Computed values

Q: What does PBEsol (partly with r2SCAN force constants) + T-matrix and Boltzmann transport give for silver replacing carbon in zinc-blende CSi (charge +3, no free-carrier scattering, 1e20 defects/cm³) (remark: the same calculation in r2SCAN missed its lab check on dopants that give free carriers; the defect's scattering is probably a little low; from a small supercell, whose images affect the defect strongly)?
A: The mean inverse phonon lifetime at 2 THz from defect-induced force-constant changes alone is 0.56 ns⁻¹, the mean inverse phonon lifetime at 3 THz from defect-induced force-constant changes alone is 12 ns⁻¹, the mean inverse phonon lifetime at 4 THz from defect-induced force-constant changes alone is 230 ns⁻¹, the mean inverse phonon lifetime at 6 THz from defect-induced force-constant changes alone is 36 ns⁻¹, the mean inverse phonon lifetime at 8 THz from defect-induced force-constant changes alone is 120 ns⁻¹ and the mean inverse phonon lifetime at 12 THz from defect-induced force-constant changes alone is 120 ns⁻¹.

Task: estimate the r2SCAN + T-matrix and Boltzmann transport result for B on C's site in C [Fd-3m] (neutral, 1 unpaired electron, 1e20 defects/cm³) (remark: this method missed its lab check; leaves out scattering by the defect's spin or reorientation; the change in the bonds probably reaches beyond the atoms calculated; rough, as its electronic state depends on the k-points; the force constants are rough; sensitive to a small gap between the defect's levels).
Answer: mean inverse phonon lifetime at 4 THz from defect-induced force-constant changes alone 0.18 ns⁻¹, mean inverse phonon lifetime at 6 THz from defect-induced force-constant changes alone 0.82 ns⁻¹, mean inverse phonon lifetime at 8 THz from defect-induced force-constant changes alone 2.4 ns⁻¹, mean inverse phonon lifetime at 12 THz from defect-induced force-constant changes alone 11 ns⁻¹, mean inverse phonon lifetime at 16 THz from defect-induced force-constant changes alone 60 ns⁻¹ and mean inverse phonon lifetime at 24 THz from defect-induced force-constant changes alone 49 ns⁻¹

Task: estimate the r2SCAN + T-matrix and Boltzmann transport result for C on O's site in alpha-Ga2O3 [R-3c] (charge +4, C relaxed off the site, like an interstitial beside a vacancy, no free-carrier scattering, 1e20 defects/cm³) (remark: this method missed its lab check on dopants that give free carriers; the defect's scattering is probably a little low).
Answer: mean inverse phonon lifetime at 1.5 THz from defect-induced force-constant changes alone 31 ns⁻¹, mean inverse phonon lifetime at 2 THz from defect-induced force-constant changes alone 180 ns⁻¹, mean inverse phonon lifetime at 3 THz from defect-induced force-constant changes alone 380 ns⁻¹, mean inverse phonon lifetime at 4 THz from defect-induced force-constant changes alone 260 ns⁻¹, mean inverse phonon lifetime at 6 THz from defect-induced force-constant changes alone 250 ns⁻¹ and mean inverse phonon lifetime at 8 THz from defect-induced force-constant changes alone 270 ns⁻¹

Q: What does r2SCAN + T-matrix and Boltzmann transport give for scandium replacing gallium in zinc-blende AsGa [F-43m] (neutral, 1e20 defects/cm³) (remark: this method missed its lab check)?
A: The mean inverse phonon lifetime at 0.5 THz from defect-induced force-constant changes alone is 0.075 ns⁻¹, the mean inverse phonon lifetime at 1 THz from defect-induced force-constant changes alone is 1.7 ns⁻¹, the mean inverse phonon lifetime at 1.5 THz from defect-induced force-constant changes alone is 20 ns⁻¹, the mean inverse phonon lifetime at 2 THz from defect-induced force-constant changes alone is 100 ns⁻¹, the mean inverse phonon lifetime at 3 THz from defect-induced force-constant changes alone is 37 ns⁻¹ and the mean inverse phonon lifetime at 4 THz from defect-induced force-constant changes alone is 2.7 ns⁻¹.

Task: estimate the HSE06 (partly with r2SCAN force constants) + T-matrix and Boltzmann transport result for interstitial Al in zinc-blende GeSi [F-43m] (ordered model, charge +1, no free-carrier scattering, 1e20 defects/cm³) (remark: the same calculation in r2SCAN missed its lab check on dopants that give free carriers; from a small supercell, whose images affect the defect strongly; the real, disordered material conducts heat much less well).
Answer: mean inverse phonon lifetime at 0.5 THz from defect-induced force-constant changes alone 0.0053 ns⁻¹, mean inverse phonon lifetime at 1 THz from defect-induced force-constant changes alone 0.083 ns⁻¹, mean inverse phonon lifetime at 1.5 THz from defect-induced force-constant changes alone 0.48 ns⁻¹, mean inverse phonon lifetime at 2 THz from defect-induced force-constant changes alone 2.7 ns⁻¹, mean inverse phonon lifetime at 3 THz from defect-induced force-constant changes alone 39 ns⁻¹ and mean inverse phonon lifetime at 4 THz from defect-induced force-constant changes alone 49 ns⁻¹

Q: What does PBEsol (partly with r2SCAN force constants) + T-matrix and Boltzmann transport give for interstitial C in alpha-Al2O3 [R-3c] (charge +4, no free-carrier scattering, 1e20 defects/cm³) (remark: the same calculation in r2SCAN missed its lab check on dopants that give free carriers; the defect's scattering is probably a little low)?
A: The mean inverse phonon lifetime at 2 THz from defect-induced force-constant changes alone is 1.4 ns⁻¹, the mean inverse phonon lifetime at 3 THz from defect-induced force-constant changes alone is 6.5 ns⁻¹, the mean inverse phonon lifetime at 4 THz from defect-induced force-constant changes alone is 24 ns⁻¹, the mean inverse phonon lifetime at 6 THz from defect-induced force-constant changes alone is 240 ns⁻¹, the mean inverse phonon lifetime at 8 THz from defect-induced force-constant changes alone is 280 ns⁻¹ and the mean inverse phonon lifetime at 12 THz from defect-induced force-constant changes alone is 300 ns⁻¹.

Task: estimate the r2SCAN + T-matrix and Boltzmann transport result for hydrogen replacing nitrogen in c-BN (charge +2, no free-carrier scattering, 1e20 defects/cm³) (remark: this method missed its lab check on dopants that give free carriers; the defect's scattering is probably a little low).
Answer: mean inverse phonon lifetime at 3 THz from defect-induced force-constant changes alone 0.68 ns⁻¹, mean inverse phonon lifetime at 4 THz from defect-induced force-constant changes alone 3.4 ns⁻¹, mean inverse phonon lifetime at 6 THz from defect-induced force-constant changes alone 430 ns⁻¹, mean inverse phonon lifetime at 8 THz from defect-induced force-constant changes alone 22 ns⁻¹, mean inverse phonon lifetime at 12 THz from defect-induced force-constant changes alone 75 ns⁻¹ and mean inverse phonon lifetime at 16 THz from defect-induced force-constant changes alone 130 ns⁻¹

Q: What does HSE06 (partly with r2SCAN force constants) + T-matrix and Boltzmann transport give for selenium replacing nitrogen in 2H-AlN (charge -1, no free-carrier scattering, 1e20 defects/cm³) (remark: the same calculation in r2SCAN missed its lab check on dopants that give free carriers; the defect's scattering is probably a little low)?
A: The mean inverse phonon lifetime at 2 THz from defect-induced force-constant changes alone is 0.54 ns⁻¹, the mean inverse phonon lifetime at 3 THz from defect-induced force-constant changes alone is 2.9 ns⁻¹, the mean inverse phonon lifetime at 4 THz from defect-induced force-constant changes alone is 11 ns⁻¹, the mean inverse phonon lifetime at 6 THz from defect-induced force-constant changes alone is 130 ns⁻¹, the mean inverse phonon lifetime at 8 THz from defect-induced force-constant changes alone is 170 ns⁻¹ and the mean inverse phonon lifetime at 12 THz from defect-induced force-constant changes alone is 140 ns⁻¹.

Task: estimate the PBEsol (partly with r2SCAN force constants) + T-matrix and Boltzmann transport result for Ca on Zn's site in wurtzite ZnO [P63mc] (neutral, 1e20 defects/cm³) (remark: the same calculation in r2SCAN missed its lab check; the longest shear waves are probably too slow).
Answer: mean inverse phonon lifetime at 0.5 THz from defect-induced force-constant changes alone 0.063 ns⁻¹ and mean inverse phonon lifetime at 1 THz from defect-induced force-constant changes alone 0.82 ns⁻¹

Q: What does r2SCAN + T-matrix and Boltzmann transport give for iridium at a substitutional site in c-Si (neutral, 1 unpaired electron, 1e20 defects/cm³) (remark: this method missed its lab check; leaves out scattering by the defect's spin or reorientation; rough, as its electronic state depends on the k-points)?
A: The mean inverse phonon lifetime at 1 THz from defect-induced force-constant changes alone is 0.99 ns⁻¹, the mean inverse phonon lifetime at 1.5 THz from defect-induced force-constant changes alone is 7.4 ns⁻¹, the mean inverse phonon lifetime at 2 THz from defect-induced force-constant changes alone is 51 ns⁻¹, the mean inverse phonon lifetime at 3 THz from defect-induced force-constant changes alone is 210 ns⁻¹, the mean inverse phonon lifetime at 4 THz from defect-induced force-constant changes alone is 87 ns⁻¹ and the mean inverse phonon lifetime at 6 THz from defect-induced force-constant changes alone is 82 ns⁻¹.

Task: estimate the HSE06 (partly with r2SCAN force constants) + T-matrix and Boltzmann transport result for magnesium replacing boron in cubic AsB [F-43m] (charge -1, no free-carrier scattering, 1e20 defects/cm³) (remark: the same calculation in r2SCAN missed its lab check on dopants that give free carriers).
Answer: mean inverse phonon lifetime at 1.5 THz from defect-induced force-constant changes alone 0.63 ns⁻¹, mean inverse phonon lifetime at 2 THz from defect-induced force-constant changes alone 2.4 ns⁻¹, mean inverse phonon lifetime at 3 THz from defect-induced force-constant changes alone 48 ns⁻¹, mean inverse phonon lifetime at 4 THz from defect-induced force-constant changes alone 130 ns⁻¹, mean inverse phonon lifetime at 6 THz from defect-induced force-constant changes alone 82 ns⁻¹ and mean inverse phonon lifetime at 8 THz from defect-induced force-constant changes alone 59 ns⁻¹